{"formula": "an adlayer of atomic I on Si-terminated Mo5Si3(110)", "case": "1.01 nm² cell", "xc": "harmonic free energies on rev-vdW-DF2", "remark": "not checked against measurements; rough, and ignores reactions", "equilibrium coverage at 200 °C and 10 Pa I2 [per nm²]": 7.0, "equilibrium coverage at 300 °C and 10 Pa I2 [per nm²]": 7.0, "equilibrium coverage at 400 °C and 10 Pa I2 [per nm²]": 7.0}
{"formula": "Hf0.5Zr0.5O2/SiO2 on Si(001)", "case": "Si atom (bonded to 4 Si at 2.35 to 2.37 Å; 7.2 Å into the Si from the Si/SiO2 interface at the channel's upper face) in a stack", "xc": "HSE06 ΔSCF", "remark": "atoms' shifts narrowly missed their lab check; one small model of the interface; the frozen core made Si's shifts 12% too large in test molecules", "core-level shift (CLS) of Si 2p from its mean binding energy at interior sites of the silicon layer [eV]": 0.00}
{"formula": "Rh(CO) on Rh(111) with 7.9 preadsorbed O atoms per nm²", "case": "1.01 nm² of surface per periodic cell", "xc": "rev-vdW-DF2", "remark": "the layer rearranges into a higher form than its reference, and a lower one may exist; the search may have missed a lower arrangement of the layer", "q_ads (Bader) [e]": 0.34, "change in work function due to adsorption [eV]": -0.38, "ω_max of the adsorbate (harmonic) [1/cm]": 1997}
{"formula": "the aqueous cleavage of the Si-O bond of SiF3-OGe(OH)3 (a cluster model of SiGe's oxide) by OH⁻", "case": "3 further explicit waters, etchant at 1 mol/L, associative path", "xc": "ωB97M-V/C-PCM//B3LYP-D4", "remark": "this method missed its lab check", "ΔG‡ at 25 °C (maximum rise in G from the reactants or any prior minimum) [kJ mol⁻¹]": 72.6, "log₁₀(k_TST/s⁻¹) per bond (25 °C, [etchant] = 1 M)": 0.1}
{"formula": "Si(100)-(2×1):H with one H bonded to each Si of every dimer", "case": "band of the Si-Si stretch of Si bonded to C, two Cl and Si (mixed with the symmetric Si-Cl stretch of Cl bonded to Si; motion of the slab's own bonds; one mode per cell) at the reacting site after the step Si-H* + Si(nPr)Cl3 → Si-Si(nPr)Cl2* + HCl, cell covering 1.2 square nanometres", "xc": "rev-vdW-DF2", "remark": "not checked against measurements; the product may have lower forms", "absolute IR intensity A per cell (E-field perpendicular to the surface) [km/mol]": 0.5}
{"formula": "zincite (ZnO)", "case": "(V_Zn–Cu_Zn) defect complex, charge 0, spin 3/2, about C1 symmetry, nucleus: O with 3 Zn at 2.00 to 2.01 Å, 3.89 Å from the atom with the most spin", "xc": "DD-PBE0 on HSE06 geometries", "remark": "sensitive to the k-mesh", "¹⁷O Fermi contact term [MHz]": -17.7, "anisotropic ¹⁷O hyperfine coupling constant b (A∥ = a + 2b) [MHz]": -41.8, "CQ(¹⁷O) [MHz]": -13.0, "Voronoi spin population of the atom [electrons]": 0.846}
{"formula": "amorphous indium-zinc oxide (1:5 In:Zn)", "case": "Zn atom (bonded to 4 O; 3.55 Å from the defect) at an O vacancy (charge 0; the missing O was bonded to 1 In and 4 Zn; nearest metals Zn at 1.7 Å, Zn at 1.7 Å, In at 2.3 Å, Zn at 2.3 Å and Zn at 2.4 Å)", "xc": "LAK on r2SCAN geometries", "remark": "such values missed their lab check; a learned potential made the glass; it may ionize in a larger cell", "⁶⁷Zn NMR quadrupolar coupling parameter C_Q [MHz]": -11.2}
{"formula": "bare Ag(111) surface", "case": "ordered monolayer of the thiol C6H5F9S (R-SH → RS* + ½ H2, R = 1H,1H,2H,2H-perfluorohexyl), molecular coverage 2.32 nm⁻², 1 per periodic cell", "xc": "rev-vdW-DF2", "remark": "not checked against measurements; without the metal adatoms that real thiolates bind", "per-molecule reaction energy ΔEr (from the uncoated surface and gaseous reactant, ΔEr < 0 favorable) [eV]": -1.14, "area-normalized reaction energy with respect to the uncoated substrate and the vapor (negative values favorable) [eV/nm²]": -2.6}
{"formula": "the aqueous cleavage of the Si-Si bond of Si(SiH3)F2-SiH3 (a cluster model of silicon) by water (helped by HF)", "case": "3 further explicit waters, etchant at 1 mol/L, an alternative to the lowest path found, associative path", "xc": "ωB97M-V/SMD//B3LYP-D4", "remark": "this method missed its lab check", "ΔG‡ at 25 °C (maximum rise in G from the reactants or any prior minimum) [kJ mol⁻¹]": 100.1}
{"formula": "tetragonal (P42/nmc) HfO2 with Ca on 6.25% of the cation sites and compensating vacancies on 3.12% of the O sites", "case": "clamped to the polar phase's (001) plane at +2% biaxial strain, in its own lowest orientation, one quasi-random Hf30Ca2O62 cell", "xc": "r2SCAN+rVV10", "remark": "not checked against measurements; the tetragonal cell is distorted, and is tetragonal only on average", "minimum pseudocubic lattice parameter [Å]": 5.025, "median of the three pseudocubic lattice parameters [Å]": 5.123, "pseudocubic long-axis length [Å]": 5.346}
{"formula": "Al2O3/GaN(0001) interface with a nearby oxygen vacancy", "case": "4.7 Å into the amorphous Al2O3 from interface 2, the N face, (000-1), of GaN against Al2O3, total charge +1, reaction: H in the O vacancy → the vacancy + H on a nearby anion", "xc": "r2SCAN meta-GGA", "remark": "one path at one site in one model; only H's modes are counted; not checked against measurements", "ΔZPE of the forward barrier for H [eV]": -0.023, "zero-point energy correction to the forward activation energy, with deuterium [eV]": -0.016, "zero-point vibrational energy correction to the reverse activation barrier, ordinary hydrogen (¹H) [eV]": -0.148, "ΔZPE of the reverse barrier with deuterium [eV]": -0.105, "ΔZPE of reaction for H [eV]": 0.125, "ΔZPE of reaction for D [eV]": 0.089}
{"formula": "bare Mo(110)", "case": "Mo(CO)6 adsorbed on a full inhibitor layer of C6H6 (bound by C6H6 → C6H5* + ½ H2; 2.6 per nm²), 1.54 nm² cell", "xc": "rev-vdW-DF2//r2SCAN+rVV10", "remark": "not checked against measurements; it binds more strongly between the inhibitors", "molecular adsorption energy (negative if bound) [eV]": -0.44}